Simulation summary

We ran r2SCAN on a Ga atom (neighbours O at 1.81, 1.82, 1.85 and 1.87 Å; nearest metal Ga at 3.14 Å; 2.42 Å from the defect) at interstitial H (charge +1; as a hydroxyl; nearest metals Ga at 2.4 Å, Ga at 2.5 Å, In at 3.0 Å, Ga at 3.2 Å and Ga at 3.3 Å) in amorphous In-Ga-O with In:Ga = 1:2 (remark: such values missed their lab check; a learned potential made the glass; includes a lasting rearrangement of the glass) and found that its quadrupole interaction constant C_Q of the ⁷¹Ga nucleus is 9.5 MHz and its EFG tensor asymmetry is 0.73.
We ran HSE06 on r2SCAN geometries on a Ga atom (bonded to 3 O and 1 H; to 4 O without the defect; 1.73 Å from the defect) at an O vacancy holding two H (charge 0; as two H on metals; the missing O was bonded to 3 Ga; nearest metals Ga at 1.8 Å, Ga at 2.1 Å, Ga at 2.2 Å, Zn at 3.4 Å and Ga at 3.5 Å) in amorphous Ga-Zn oxide (Ga:Zn = 2:1) (remark: such values missed their lab check; a learned potential made the glass) and found that its quadrupole interaction constant C_Q of the ⁷¹Ga nucleus is 29.4 MHz.
We ran r2SCAN on a Ga atom (bonded to 4 O at 1.81 to 1.86 Å) (the higher in coupling of 2 such) in amorphous Ga-Zn oxide (Ga:Zn = 5:1) (defect-free, quenched sample 6) (remark: such values missed their lab check; a learned potential made the glass; the sign means little, as η is near 1) and found that its quadrupole interaction constant C_Q of the ⁷¹Ga nucleus is 14.3 MHz and its EFG tensor asymmetry is 0.98.
We ran r2SCAN on a Ga atom (bonded to 4 O; 3.02 Å from the defect) at interstitial H (charge -1; as a hydroxyl; nearest metals Ga at 2.3 Å, Zn at 2.6 Å, Ga at 2.6 Å, In at 2.8 Å and Zn at 2.9 Å) in amorphous In-Ga-Zn oxide (In:Ga:Zn = 1:4:1) (remark: such values missed their lab check; a learned potential made the glass; metals trap two of the electrons, and in HSE06 such forms are almost never as stable as charge +1; includes a lasting rearrangement of the glass) and found that its quadrupole interaction constant C_Q of the ⁷¹Ga nucleus is -14.7 MHz and its EFG tensor asymmetry is 0.54.
When a Ga atom (bonded to 5 O; 3.80 Å from the defect) at an O vacancy holding one H (charge +1; as H on metal; the missing O was bonded to 3 Ga; nearest metals Ga at 1.8 Å, Ga at 1.9 Å, Ga at 2.2 Å, Ga at 3.6 Å and Ga at 3.8 Å) in amorphous In-Ga-O with In:Ga = 1:5 is calculated with LAK on r2SCAN geometries (remark: such values missed their lab check; a learned potential made the glass), the quadrupole interaction constant C_Q of the ⁷¹Ga nucleus is -18.3 MHz.
We ran r2SCAN on a Ga atom (bonded to 4 O; 3.86 Å from the defect) at an O vacancy holding one H (charge -1; as H on metal; the missing O was bonded to 1 Ga and 3 Zn; nearest metals Zn at 1.7 Å, Ga at 1.7 Å, Zn at 1.8 Å, Zn at 2.1 Å and Zn at 3.7 Å) in amorphous Ga-Zn oxide (Ga:Zn = 1:1) (remark: such values missed their lab check; a learned potential made the glass; it may ionize in a larger cell; metals trap two of the electrons) and found that its quadrupole interaction constant C_Q of the ⁷¹Ga nucleus is -18.6 MHz and its EFG tensor asymmetry is 0.88.
When a Ga atom (bonded to 5 O; 3.07 Å from the defect) at an O vacancy (charge +2; the missing O was bonded to 3 Ga; nearest metals Ga at 2.4 Å, Ga at 2.5 Å, Ga at 2.7 Å, Ga at 3.1 Å and Ga at 3.7 Å) in amorphous form of Ga$_2$O$_3$ is calculated with LAK on r2SCAN geometries (remark: such values missed their lab check; a learned potential made the glass; includes a lasting rearrangement of the glass), the quadrupole interaction constant C_Q of the ⁷¹Ga nucleus is -28.5 MHz.